IrTcHf2 [#225]
functional: phonons alone in PBEsol, at 300 K
electron MFP at 300 K: 46.1 nm

As8O11 [#1]
functional: r2SCAN with independent particles and G0W0's gap, where absorption reaches 1 per μm
remark: by direct transitions alone, 0.20 eV above the indirect gap
photon energy at which the absorption coefficient reaches 1 μm⁻¹: 4.72 eV

Sr2As [I4/mmm]
functional: r2SCAN meta-GGA
remark: only rough, in a semimetal
ωp,mid/ωp,max (principal values): 1

A15 SnMo3
functional: anisotropic Eliashberg theory in r2SCAN
Tc within anisotropic Migdal-Eliashberg theory at the r2SCAN level: 1.4 K

MoSrKN3 [#9]
functional: BEEF-vdW
ρ_calc: 3.66 g/cc

Na2LiPO4 [I-4]
functional: r2SCAN+rVV10
net spin moment: 0.00 Bohr magnetons per atom

HfNaSe2 [#194]
functional: r2SCAN+rVV10
ρ_calc: 6.89 g/cc
cohesion energy: 4.76 eV/atom
N(EF): 0.208 per eV per atom

SnH2·NH3·H2O [P21]
functional: r2SCAN+rVV10
volume: 10.6 Å³ per atom

CrRb2Se2 [#72]
functional: HSE06 hybrid DFT
calculated smallest valence-to-conduction band separation at the same k-point: 2.15 eV

RbAsF6 [#148]
functional: r2SCAN+rVV10
total (electronic + ionic) dielectric constant: 4.3

HfTi4Ta [P6/mmm]
functional: PBEsol, quasi-harmonic to first order
average linear thermal expansion coefficient at 300 K (PBEsol): 7.6 10⁻⁶/K
average linear thermal expansion coefficient from 300 to 1000 K calculated with PBEsol: 8.1 10⁻⁶/K
average Grüneisen parameter at 300 K (PBEsol): 1.30

VMgKO4 [#63]
functional: r2SCAN meta-GGA
ρ_calc: 3.18 g/cc
cohesion energy: 5.26 eV/atom

CaSr6H12Br2 [#174]
functional: GGA-PBEsol
calculated smallest valence-to-conduction band separation at the same k-point: 3.71 eV

tetragonal InTlTe2
functional: r2SCAN+rVV10
lowest optic-mode frequency ω_opt,min: 22 cm-1
highest Γ-point phonon frequency including LO–TO splitting: 189 cm-1

Li10B8C [#187]
functional: r2SCAN meta-GGA
ρ_calc: 1.47 g/cc
ΔE vs. competing phases: 49 meV per atom
cohesion energy: 4.04 eV/atom
N(EF): 0.15 per eV per atom

Tl2TeO6 [#150]
functional: r2SCAN meta-GGA
electronic part of the relative permittivity at the r²SCAN level: 5.70